DFT results

DD-PBE0 on HSE06 geometries predicts that Re_Si in beta-Si3N4 (+1 charge state, spin-1, near-Cs symmetry) has a net spin on all the N atoms of 0.54 electrons, a net spin on all the Re atoms of 1.34 electrons and a net spin on all the Si atoms of 0.11 electrons.
DD-PBE0 on HSE06 geometries predicts that Ni_Si in Si2N2O (Cmc2_1) (-1 charge state, S = 3/2, symmetry close to C1) has a net spin on all the N atoms of 0.61 electrons, a net spin on all the Ni atoms of 2.13 electrons, a net spin on all the O atoms of 0.20 electrons and a net spin on all the Si atoms of 0.07 electrons.